Simulation summary

solid Zr(C15H27N2)(C7H7) (C15H27N2 has SMILES CC(C)(C)c1nc(C(C)(C)C)c(C(C)(C)C)[n-]1, C7H7 has SMILES C1=CC=C[CH-]C=C1), molecular crystal, sp. gr. P21/c, Z(primitive) = 4
functional: rev-vdW-DF2
d_avg(Zr–N): 2.455 Å
d_avg(Zr–C): 2.392 Å
minimum intermolecular H–H distance: 2.18 Å
smallest intermolecular C–H separation: 2.79 Å
minimum intermolecular C–C distance: 3.50 Å